Simulation summary

WMo3Zr2N6 in Cm, No. 8; PET-MAD-S 1.6 (machine-learned potential); bulk modulus 261 GPa
SrAl4O7 (strontium dialuminate) in C2/c, No. 15, neutral oxygen interstitial, 24-atom cell, from the pure elements; r2SCAN (remark: doubtful: it includes the strain energy of another functional's geometry); formation energy 1.17 eV
Ga5InTe6 in Cm, No. 8, 2D slab, 1 layer; PBE0@PBE; ionization energy 6.03 eV
MgAg2La, (110) film, about 10 Å thick (on the ordered crystal's own axes), with Ca for the outermost La; RPBE; work function 2.17 eV